Computed values

crystal & symmetry & system & theory & remark & result \\
\hline
Ba$_{2}$CoN$_{2}$ & I4/mmm & - & r2SCAN shifted to the HSE06 gap & - & refractive index at long wavelengths 2.52; electronic permittivity 6.36; refractive index at 589 nm 2.97; birefringence at long wavelengths 0.264; birefringence at 589 nm 0.360; onset of direct absorption at 1 per μm 2.15 eV \\
Bi$_{2}$GeO$_{5}$(100) [Cmc2$_{1}$] on a CaMnO$_{3}$(010) [Pnma] substrate & - & - & r2SCAN+rVV10 with HSE06 band edges & this method missed its lab check & conduction offset (film less substrate) 1.89 eV \\
Y$_{2}$MnNi$_{9}$ & P4/mmm & - & r2SCAN with spin–orbit coupling & - & orbital moments (spins along c, Mn) 0.014 μB; orbital moments (spins along a, Mn) 0.012 μB \\
YMn6Si6 & P6/mmm, hexagonal & - & r2SCAN with spin–orbit coupling & - & magnetic anisotropy constant 0.25 MJ/m³; magnetic anisotropy energy 0.046 meV per magnetic atom \\
Ag$_{2}$HgTeBr$_{2}$ & Cmc2$_{1}$ & - & r2SCAN+rVV10 & - & field gradient's asymmetry (Ag) 0.17; field gradient Vzz (Hg) -55.5 ×10²¹ V/m²; field gradient's asymmetry (Hg) 0.14; quadrupole coupling size (Hg) 519 MHz; highest NQR line (Hg) 260 MHz \\
AgIn$_{3}$As$_{2}$S$_{2}$ & P$\bar{4}$m2 & hole transport & HSE06 with spin–orbit coupling & - & Seebeck coefficient at 900 K (doping 1e+18 per cm³) 172 μV/K; Seebeck coefficient at 900 K (doping 1e+19 per cm³) 470 μV/K; Seebeck coefficient at 900 K (doping 1e+20 per cm³) 288 μV/K; Seebeck coefficient at 900 K (doping 1e+21 per cm³) 127 μV/K \\
Ti$_{6}$MnGa$_{2}$ & P$\bar{6}$2m & - & DFT (r2SCAN) & - & mean spins by Hirshfeld partitioning (Mn) 2.12 μB \\
Ba$_{2}$Ru$_{3}$O$_{9}$ & I23 & - & DFT (r2SCAN) & - & volume 14.8 Å³ per atom \\
double perovskite Sr$_{2}$CuOsO$_{6}$ & - & - & DFT (r2SCAN) & - & spin wave stiffness 632 meV Å²; exchange stiffness 2.1 pJ/m \\
orthorhombic barium fluoride & Pnma & substitutional chlorine on the fluorine site, Wyckoff 4c, x = 0.47, y = 0.25, z = 0.83, in the chemical potential limit that most favors the defect & r2SCAN with HSE06 band edges & - & formation energy with Fermi level at valence band top (charge +1) -0.58 eV; formation energy with Fermi level at valence band top (charge 0) 0.72 eV \\
MgHg2 & I4/mmm & - & DFT (r2SCAN) & - & quadrupole coupling size (Hg) 170 MHz; highest NQR line (Hg) 85.1 MHz \\
ScCrBr$_{6}$ & P$\bar{3}$1c & - & r2SCAN with spin–orbit coupling & - & orbital moments (spins along c, Br) 0.002 μB; orbital moments (spins along [1 −1 0], Br) 0.002 μB \\
C$_{12}$H$_{8}$BrF$_{3}$N$_{2}$O$_{3}$ & P$\bar{1}$ & - & r2SCAN+rVV10 shifted to the HSE06 gap & - & Abbe number 6.8 \\
CoPd$_{9}$Cu$_{2}$ & P4/mmm & - & r2SCAN with spin–orbit coupling & - & magnetic anisotropy constant 0.44 MJ/m³; magnetic anisotropy energy 0.47 meV per magnetic atom; magnetic anisotropy field 3.8 T; magnetic hardness parameter 2.58; bound on the energy product 17 kJ/m³ \\
MnSb$_{3}$ & Pnma & - & r2SCAN with spin–orbit coupling & - & orbital moments (spins along a, Mn) 0.032 μB; orbital moments (spins along c, Mn) 0.032 μB \\
ZrVPt$_{6}$ & P4/mmm & - & r2SCAN with spin–orbit coupling & - & orbital moments (spins along c, V) 0.040 μB \\
La$_{4}$FeRu$_{3}$As$_{4}$O$_{4}$ & P$\bar{4}$2m & - & r2SCAN with spin–orbit coupling & - & magnetic anisotropy constant -0.32 MJ/m³; magnetic anisotropy energy -0.57 meV per magnetic atom \\
CaVSb$_{2}$O$_{8}$ & Cmmm & - & hybrid DFT (HSE06) & - & sizes of the largest moments within atomic spheres (V) 0.79 μB \\
NaVF$_{4}$ & P2$_{1}$/c & - & r2SCAN with spin–orbit coupling & - & magnetic anisotropy constant 0.013 MJ/m³; magnetic anisotropy energy 0.0063 meV per magnetic atom \\
CoNi4Ru & C2/m & - & r2SCAN with spin–orbit coupling & - & magnetic anisotropy constant 0.031 MJ/m³; magnetic anisotropy energy 0.0022 meV per magnetic atom \\
V$_{2}$AuGa & P4/mmm & - & DFT (r2SCAN) & - & quadrupole coupling size (Au) 424 MHz; highest NQR line (Au) 212 MHz \\
CaAuF6 & P-1 & - & DFT (r2SCAN) & - & quadrupole coupling size (Au) 228 MHz; highest NQR line (Au) 114 MHz \\
I41md NbAs(001) on F-43m BAs(110) & - & - & r2SCAN+rVV10 & - & interface dipole -0.69 eV \\
FeNi$_{3}$Cu$_{4}$ & C2/m & - & r2SCAN with spin–orbit coupling & - & magnetic anisotropy constant 0.33 MJ/m³; magnetic anisotropy energy 0.045 meV per magnetic atom \\